Simulation summary

The (Lu_Hf–C_O) defect complex in monoclinic HfO2 (P21/c) (charge 0, spin 1/2, on the O site with 3 Hf at a mean 2.08 Å, about C1 symmetry, nucleus: Hf with 7 O at 2.05 to 2.22 Å, 3.07 Å from the atom with the most spin) was studied in PBEsol on HSE06 geometries (remark: the isotropic part lacks core polarization), where its isotropic ¹⁷⁷Hf hyperfine coupling a equals 14.0 MHz and its axial ¹⁷⁷Hf hyperfine coupling b (A∥ = a + 2b) equals 0.97 MHz.

Within PBEsol on HSE06 geometries, the (N_O–Al_Zr) defect complex in ordered Hf0.5Zr0.5O2 (Pc) (polar orthorhombic phase, Hf and Zr in alternate (001) planes, charge +1, spin 1/2, on the O site with 1 Hf and 2 Zr at a mean 2.11 Å, about C1 symmetry, nucleus: Hf with 6 O at 2.03 to 2.20 Å and 1 N at 2.34 Å, 2.34 Å from the atom with the most spin) (remark: the isotropic part lacks core polarization) is found to have an isotropic ¹⁷⁷Hf hyperfine coupling a of -14.0 MHz and an axial ¹⁷⁷Hf hyperfine coupling b (A∥ = a + 2b) of -0.49 MHz.